Q: What does r2SCAN+rVV10 give for the band of the bend of OH bonded to Si (mixed with the motion of the slab's own bonds; the lower in wavenumber of 2 such; one mode per cell) at the reacting site after the step Mo(CO)6 → Mo(CO)5* + CO on (101)-oriented alpha-cristobalite SiO2 with 4.9 Q3 Si-OH surface sites per nm² (1.6 nm² surface cell) (remark: such values missed their lab check in r2SCAN+rVV10; the product may have lower forms; less sure, as it couples to atoms that were held)?
A: The harmonic wavenumber is 825 cm-1 and the harmonic wavenumber with D in place of H is 732 cm-1.